First-principles data

an estimate of Eu²⁺'s light (r2SCAN+U ΔSCF and a learned potential's force constants, scaled to measurement) gives β-Ca2SiO4 [P21/c] (site: Ca1) an estimated Eu²⁺ 5d–4f emission energy of 2.06 eV.
r2SCAN predicts that Mo4 Ta3 Ti2(110) [I4/mmm] has a WF of 4.70 eV.
r2SCAN gives Ca7SnSb2O2 [I4mm] (no spin) a D_calc of 3.77 g/cm³ and a cohesive energy per atom of 4.17 eV per atom.
a search for hops corrected in HSE06 (with a learned potential, which alone relaxed some or all structures) predicts that Er1 F6 Mo1 [Fm-3m] (ion: F, by: vacancy, directions: 1) (remark: here with no correction for the supercell's size) has a F vacancy migration barrier along the lowest-energy path (HSE06) of 0.683 eV.
a hydrogen-like model (on r2SCAN's band mass) gives F on O's site in TeO3 [R-3c] (remark: a hydrogen-like estimate) a distance of the deepest charge transition level from the closer band edge, calculated with HSE06 of 0.04 eV and a HSE06 dopant donor ionization energy EC − ED of 0.04 eV.
QSGW predicts that CaBiS2F [P4/nmm] has a calculated Eg of 1.33 eV.
r2SCAN gives the (11-2) surface of Ni7Ir3 [C2/m] a WF of 5.15 eV.
r2SCAN gives La2 Ni4 Sb3 Zn1 [P-4m2] a net spin moment of 0.00 μ_B/atom.
r2SCAN predicts that La1 P6 Si2 [Cmc21] has a D_calc of 3.34 g/cm³, an energy above the lowest-energy combination of other phases of -23 meV/atom and a cohesive energy per atom of 4.30 eV per atom.
r2SCAN predicts that BaYZn3GaO7 [P63mc] has a G of 45 GPa and an E of 122 GPa.
r2SCAN predicts that Al7 Sr8(100) [P213] has a WF of 2.43 eV.
r2SCAN+U predicts that Li1 O4 Ti2 [P-1] (remark: the magnetic order is undecided) has a net spin moment of 0.00 μ_B/atom.
r2SCAN predicts that Ge4 Pt1 [Ccce] has a mean formation energy of a set of vacancies of 1.14 eV.
r2SCAN, against HSE06's band edges gives Na on Sc's site in scheelite ScVO4 an acceptor level position above Ev of 1.06 eV.
HSE06 predicts that Ba7 Bi1 O48 Ru16 [P31m] has a calculated Eg of 1.46 eV.
r2SCAN gives La1 Zn4 [Cmcm] a D_calc of 6.96 g/cm³, an energy above the lowest-energy combination of other phases of -15 meV/atom, a cohesive energy per atom of 2.33 eV per atom and a D(EF) of 0.51 per eV per atom.